Calculated properties

iPrOH adsorbed on bare C54-TiSi2(001), coverage 0.64 per nm², intact | r2SCAN+rVV10 (remark: not checked against measurements; the thin slab distorts; the surface is metastable, as it has a lower form) | adsorption energy, negative when adsorption is favourable -1.31 eV
EtOH adsorbed on a free monolayer of WS2, coverage 0.72 × 10¹⁴ cm⁻², molecular state | HSE06-D3//r2SCAN+rVV10 (remark: not checked against measurements) | adsorption energy, negative when adsorption is favourable -0.37 eV
HBr adsorbed on Mo(110) precovered with 6.2 I per nm², 1.12 nm² cell | r2SCAN+rVV10//rev-vdW-DF2 (remark: the same calculation in rev-vdW-DF2 missed its lab check on clean surfaces) | surface binding energy of the adsorbate, E$_{b}$ (negative if bound) -0.27 eV | adsorption energy penalty vs. the clean surface (positive = weaker binding) 0.31 eV
CH$_{3}$CH$_{2}$CH$_{2}$CH$_{3}$/Ru(0001) | RPBE//rev-vdW-DF2 (remark: the same calculation in rev-vdW-DF2 missed its lab check) | surface binding energy of the adsorbate, E$_{b}$ (negative if bound) 0.43 eV | formation energy referenced to gas-phase CH$_{4}$ and H$_{2}$ 2.82 eV
Hf(OtBu)4 adsorbed on hydroxylated monoclinic HfO2(-111), with 2.3 terminal OH and 2.3 bridging OH per nm², coverage 0.57 × 10¹⁴ cm⁻², molecular state | rev-vdW-DF2//r2SCAN+rVV10 (remark: not checked against measurements) | adsorption energy, negative when adsorption is favourable -2.24 eV
NH3 adsorbed on chlorinated α-Al2O3(0001), with 5.1 terminal Cl and 5.1 bridging OH per nm², coverage 0.73 × 10¹⁴ cm⁻², molecular state | ωB97M-V//r2SCAN+rVV10 (remark: not checked against measurements; at best metastable, as a reacted form is lower in r2SCAN+rVV10) | adsorption energy, negative when adsorption is favourable -0.98 eV
SiCl$_{4}$ adsorbed on the clean β-Si$_{3}$N$_{4}$(0001) surface, coverage 0.67 × 10¹⁴ cm⁻², molecular state | rev-vdW-DF2//r2SCAN+rVV10 (remark: not checked against measurements; the surface is metastable, as it has a lower form; at best metastable, as a reacted form is lower in r2SCAN+rVV10) | adsorption energy, negative when adsorption is favourable -2.62 eV
acetone adsorbed on Ir(111), with a quarter layer of O in fcc hollows (2×2), coverage 0.98 × 10¹⁴ cm⁻², molecular state | rev-vdW-DF2 (remark: not checked against measurements) | adsorption energy, negative when adsorption is favourable -0.94 eV
SiCl$_{4}$ at the mono-H-terminated Si(110) surface, one H per topmost Si, coverage 0.80 × 10¹⁴ cm⁻², molecular state | rev-vdW-DF2//r2SCAN+rVV10 (remark: not checked against measurements) | adsorption energy, negative when adsorption is favourable -0.30 eV
CH$_{3}$CH(CH$_{3}$)CH$_{3}$ on Al-terminated RuAl(100) | r2SCAN+rVV10//rev-vdW-DF2 (remark: the same calculation in rev-vdW-DF2 missed its lab check) | surface binding energy of the adsorbate, E$_{b}$ (negative if bound) -0.38 eV | formation energy referenced to gas-phase CH$_{4}$ and H$_{2}$ 1.78 eV
Si-terminated TaSi$_{2}$(10-12) with an adsorbed Br atom | rev-vdW-DF2 (remark: this method missed its lab check) | surface binding energy of the adsorbate, E$_{b}$ (negative if bound) -3.16 eV | formation energy referenced to gas-phase HBr and H$_{2}$ -1.48 eV
thiophene adsorbed on bare anatase TiO2(101), coverage 0.86 × 10¹⁴ cm⁻², molecular state | rev-vdW-DF2//r2SCAN+rVV10 (remark: not checked against measurements) | adsorption energy, negative when adsorption is favourable -0.56 eV
ZnEt2 adsorbed on bare bixbyite In2O3(111), coverage 0.56 per nm², intact | rev-vdW-DF2//r2SCAN+rVV10 (remark: not checked against measurements; at best metastable, as a reacted form is lower in r2SCAN+rVV10) | adsorption energy, negative when adsorption is favourable -0.93 eV
HCOOH adsorbate on θ-TaN(0001) with 100% NH occupancy of the next N layer sites, coverage 1.12 × 10¹⁴ cm⁻², molecular state | r2SCAN+rVV10 (remark: not checked against measurements; an idealized termination) | adsorption energy, negative when adsorption is favourable -0.54 eV
SiCl$_{4}$ on a Ge(100)-(2×1) slab whose dimers each hold one OH and one H, with all OH on the same side of the row, coverage 0.78 × 10¹⁴ cm⁻², molecular state | RPA@PBEsol//r2SCAN+rVV10 (remark: not checked against measurements; at best metastable, as a reacted form is lower in r2SCAN+rVV10) | adsorption energy, negative when adsorption is favourable -0.29 eV
butanal adsorbed on α-cristobalite SiO2(101) with 4.9 single silanols per nm², coverage 0.61 per nm², intact | rev-vdW-DF2//r2SCAN+rVV10 (remark: the same calculation in r2SCAN+rVV10 missed its lab check; at best metastable, as a reacted form is lower in r2SCAN+rVV10) | adsorption energy, negative when adsorption is favourable -0.80 eV
Rh(Me-amd)(CO)2 adsorbed on Rh(111), Me-amd: N,N'-dimethylacetamidinate | rev-vdW-DF2 (remark: this method missed its lab check) | surface binding energy of the adsorbate, E$_{b}$ (negative if bound) -3.56 eV | energy of formation from Rh(s), CH$_{4}$(g), NH$_{3}$(g), H$_{2}$O(g) and H$_{2}$(g) 5.60 eV
HexSH adsorbed on Si0.5Ge0.5(100)-(2×1), with one H on each dimer atom, coverage 0.82 × 10¹⁴ cm⁻², molecular state | rev-vdW-DF2//r2SCAN+rVV10 (remark: not checked against measurements; one random arrangement of the alloy) | adsorption energy, negative when adsorption is favourable -0.50 eV
Co(iPr-dad)2 adsorbed on Si-terminated CoSi2(111), iPr-dad: 1,4-diisopropyl-1,4-diazabutadiene | rev-vdW-DF2 (remark: this method missed its lab check) | surface binding energy of the adsorbate, E$_{b}$ (negative if bound) -1.50 eV | energy of formation from Co(s), CH$_{4}$(g), NH$_{3}$(g) and H$_{2}$(g) 14.52 eV
Al(C$_{2}$H$_{5}$)$_{3}$ on Al-terminated θ-CuAl$_{2}$(001) with 6.2 preadsorbed C$_{2}$H$_{5}$ per nm², lateral cell area: 1.46 nm² | RPBE//rev-vdW-DF2 (remark: the same calculation in rev-vdW-DF2 missed its lab check on clean surfaces; the surface itself rearranges) | surface binding energy of the adsorbate, E$_{b}$ (negative if bound) 0.36 eV
PH$_{3}$/Al(111), clean surface, coverage 0.91 × 10¹⁴ cm⁻², molecular state | rev-vdW-DF2 (remark: the same calculation in r2SCAN+rVV10 missed its lab check) | adsorption energy, negative when adsorption is favourable -0.40 eV
SiH4 adsorbed on AlN(10-10), with one F on each top Al and one H on each top N, coverage 1.08 per nm², intact | HSE06-D3//r2SCAN+rVV10 (remark: not checked against measurements) | adsorption energy, negative when adsorption is favourable -0.35 eV
acetic acid adsorbed on hydroxylated wurtzite ZnO(0001), with 5.6 bridging OH per nm², coverage 0.92 × 10¹⁴ cm⁻², molecular state | HSE06-D3//r2SCAN+rVV10 (remark: not checked against measurements; the slab has an unscreened polarization field; at best metastable, as a reacted form is lower in r2SCAN+rVV10; a bond of the surface opens) | adsorption energy, negative when adsorption is favourable -1.37 eV
SiH$_{3}$N(C(CH$_{3}$)(NCH(CH$_{3}$)$_{2}$))(CH(CH$_{3}$)$_{2}$) in the adsorbed state on (0001)-oriented cobalt | r2SCAN+rVV10//rev-vdW-DF2 (remark: the same calculation in rev-vdW-DF2 missed its lab check; some starts fell apart, so it may be short-lived) | surface binding energy of the adsorbate, E$_{b}$ (negative if bound) -0.70 eV | E$_{form}$ using CH$_{4}$, NH$_{3}$, SiH$_{4}$ and H$_{2}$ gases as references 6.69 eV